Calculated properties

r²SCAN+rVV10 with HSE06 band edges predicts that Im-3m Ta(110) on P63/mmc SrCuAs(11-20) (remark: this method failed a lab check: a barrier's change between two metals on one substrate) has an E<sub>c</sub> − E<sub>F</sub> at the interface of 0.27 eV and an E<sub>F</sub> − E<sub>v</sub> at the interface of 0.25 eV.
r²SCAN+rVV10 gives P42/mnm MgF2(100) on Fm-3m Ag(100) (remark: an idealized interface; this method failed its lab check) a high-frequency (clamped-ion) inverse interface capacitance of 4.4 m²/F and a clamped-ion equivalent oxide thickness change ΔEOT of 1.5 angstrom.
r2SCAN gives amorphous Al0.6B0.4O1.5 on SiGe (remark: a learned potential made the glass; this method failed its lab check) a mass density of the insulator of 2.361 g/cm^3 and a relative permittivity of the insulating film at optical frequencies of 2.344.
r²SCAN+rVV10 with HSE06 band edges predicts that the orthorhombic CaSnO<sub>3</sub>(100)/cubic PbSe(110) heterojunction has a VBM of CaSnO<sub>3</sub> relative to PbSe of -3.15 eV.